DFT results

Task: estimate the DFT-r2SCAN result for NaCeMo2O8 (I-4, #82).
Answer: bulk elastic modulus 72 GPa

Q: What does DFT-r2SCAN give for WMoNi6 (P4/mmm, #123)?
A: The bulk elastic modulus is 264 GPa.